amorphous Fe67B19Nb7Ti7
functional: r2SCAN
remark: a learned potential made the glass; this method failed its lab check
vibrational thermal conductivity κ_vib (300 K): 0.83 W m-1 K-1